DFT results

Crystal	Theory	Remark	Result
Pnma IrGe(001)/P-4m2 Ga2AsP(001) [zincblende (100)] stack	r²SCAN+rVV10 with HSE06 band edges	this method failed a lab check: a barrier's change between two metals on one substrate	electron barrier 1.32 eV; hole barrier 0.438 eV
Fe(110)–GeO2(110) (rutile type) interface	r²SCAN+rVV10 with HSE06 band edges	-	electron barrier 0.806 eV
Im-3m Ta(110) on C2/m Lu2Si2O7(110), fit 2	r²SCAN+rVV10 with HSE06 band edges	this method failed a lab check: a barrier's change between two metals on one substrate	electron barrier 1.43 eV; hole barrier 5.30 eV
ZrN(100)/PtSe2 monolayer junction	r²SCAN+rVV10 with HSE06 band edges	this method failed a lab check: a barrier's change between two contacts, against spectra	electron barrier 0.635 eV; hole barrier 1.11 eV
InAlAs2(110) with a Lu overlayer	r²SCAN with HSE06 band edges	this method failed a lab check: a barrier's change between two contacts on one III–V crystal; this method failed a lab check: a barrier's change between two nitrides or other such compounds on Si or Ge	electron barrier 0.292 eV; hole barrier 1.07 eV
Pm-3m YB6(110)/P4/nmm ThOS(001) stack	r²SCAN+rVV10 with HSE06 band edges	this method failed a lab check: a barrier's change between two metals on one substrate	electron barrier -0.418 eV; hole barrier 2.27 eV